We ran r2SCAN on Na6Si2O6(O2) (P1) and found that its volume is 12.2 Å³ per atom.
We ran r2SCAN+rVV10 on Li2TcI6 (P-31m) and found that its volume is 31.1 Å³ per atom.